Computed values

We ran r²SCAN on La2Co3CuGe4 (P-4m2) and found that its formation energy is -0.5 eV/atom.
When GdTiO3 (Pnma) is calculated with r2SCAN+U, the field gradient Vzz (Gd) is -12.9 ×10²¹ V/m², the field gradient's asymmetry (Gd) is 0.30, the quadrupole coupling size (Gd) is 395 MHz, the highest NQR line (Gd) is 201 MHz, the field gradient Vzz (Ti) is 6.58 ×10²¹ V/m² and the field gradient's asymmetry (Ti) is 0.70.